DFT results

Q: What does SCAN+rVV10 give for Mg6SSe5 in C2/m, #12 (remark: doubtful)?
A: The electron effective mass m* is 0.30 m0.

Q: What does GGA-PBEsol give for Sc3As2Bi in P-3m1, #164 (remark: without LO-TO splitting)?
A: The highest phonon wavenumber at q = 0 (without LO–TO splitting) is 265 cm-1.

Task: estimate the PET-OMat-S+D3(BJ) (machine-learned potential) result for SnBiTe3 in R-3 (remark: without LO-TO splitting).
Answer: highest phonon wavenumber at q = 0 (without LO–TO splitting) 203 cm-1

Q: What does r²SCAN give for SrPdSb in P-6m2, #187 (uniaxially strained by +1% along [1-100])?
A: The volume per atom is 27 A^3/atom.

Q: What does DFT-LDA give for BaLaIr2Ge2 in P4mm (remark: doubtful: it includes the strain energy of another functional's geometry)?
A: The formation energy per atom is -0.6 eV atom⁻¹.

Task: estimate the GGA-PBEsol result for SrZrN2 in R-3m, #166.
Answer: elastic stiffness coefficient c44 107.8 GPa, Poisson's ratio (Hill) 0.210, aggregate compressional wave velocity VP 7.288 km s⁻¹, speed of sound (shear waves, polycrystal) 4.415 km s⁻¹ and θD from elastic constants 598.7 K

Task: estimate the PET-OMat-S (machine-learned potential) result for MgIr2Sn2 in P-3m1, #164 ((11-20) plane strained biaxially by -1.5%) (remark: without LO-TO splitting).
Answer: highest phonon wavenumber at q = 0 (without LO–TO splitting) 302 cm-1

Task: estimate the GGA-PBEsol result for NbNiCuAl in P-6m2, #187.
Answer: calculated Eg 0.0 eV

Q: What does HSE06+D3(BJ) give for SbAsOS2 in Cmc21, #36?
A: The hole effective mass mh* harmonically averaged over directions is 0.638 m0 and the highest zone-center phonon frequency of the computed cell is 738.8 cm-1.

Task: estimate the BLYP result for YHfZr2 in Cmmm, #65.
Answer: average DOS within approximately ±0.2 eV of the Fermi level 1.432 states/eV per atom and average vF 4.110 10⁵ m/s

Q: What does r²SCAN give for Zn2SiO4-II (remark: without LO-TO splitting)?
A: The highest phonon wavenumber at q = 0 (without LO–TO splitting) is 926 cm-1.

Q: What does r²SCAN give for CdZn2SeTeS in Cm, #8?
A: The volume per atom is 25 A^3/atom.

Q: What does GGA-PBEsol give for SrGa2 in P6/mmm, #191?
A: The average DOS within approximately ±0.2 eV of the Fermi level is 0.460 states/eV per atom, the average vF is 5.234 10⁵ m/s, the intraband plasma frequency ωp (isotropic average) is 3.916 eV, the ħω_p,ab is 4.345 eV, the bare c-axis plasma frequency ωp,c is 2.869 eV and the ρ × λ (directional average) is 19.48 10⁻¹⁶ Ω m².

Task: estimate the PET-OMAD-S (machine-learned potential) result for NaTe in P63/mmc.
Answer: volume per atom 31 A^3/atom

Q: What does GGA-PBEsol give for MoSiC2 in R3m?
A: The formation energy per atom is 0.3 eV atom⁻¹.

Q: What does r²SCAN give for CaNb2O6 in C2/m?
A: The unit cell dimension a is 9.989 angstrom, the b is 3.816 angstrom, the lattice parameter c is 7.229 angstrom, the theoretical density is 4.311 g/cc, the average nearest-neighbor distance ⟨dNN⟩ is 1.914 angstrom and the lattice parameter β (conventional cell) is 115.9 °.
Experiment gives CaNb2O6 (Pbcn) a density of 4.72 g/cm³.